Crystal & Space group & Method & Result \\
\hline
TiScC2 & R-3m & DFT (r2SCAN) & net spin moment 0.0 μ_B/atom \\
MgCa2As2 & Cmc2_1 & DFT (r2SCAN) & density ρ 3.34 g/cm^3; E_coh per atom 3.59 eV/atom \\